First-principles data

With r2SCAN+rVV10, we obtain for In4SnTe5 (space group I4/mmm) a ΔEf of -0.36 eV/atom. Calculations on Ca2AgAl7 (space group P-4m2, tetragonal) with r²SCAN yield a ΔEf of -0.25 eV/atom. Calculations on La2Sc2Mg15 (space group R-3m, rhombohedral) with r²SCAN yield a ΔEf of -0.05 eV/atom. With r²SCAN, we obtain for YRhBi (space group F-43m, cubic) a ΔEf of -0.84 eV/atom. With r²SCAN, we obtain for Sc3C2F (space group Immm, orthorhombic) a ΔEf of -1.55 eV/atom. Calculations on Tb3Ag3Ga8 (space group Immm, orthorhombic) with r²SCAN yield a ΔEf of -0.52 eV/atom. Calculations on SrIn3Sn (space group Cmcm) with r²SCAN yield a ΔEf of -0.35 eV/atom. With r2SCAN+U, we obtain for NaAgCuF5 (space group P-1) a ΔEf of -1.94 eV/atom.